Calculated properties

Calculations on Bi1 Ca1 Cu1 (110) (F$\bar{4}$3m, no. 216) (t$_{film}$ = 9.3 Å) with GGA-PBEsol yield a density of states within about 0.2 eV of the Fermi energy of 0.135 states/eV per atom.
With HSE, we obtain for K substituting for La (next to 3 As, 2 Bi and 1 Te) in La6BiAs3Te2 (P-1) (1 in 18) a density of states within about 0.4 eV of the Fermi energy of 0.243 states/eV per atom.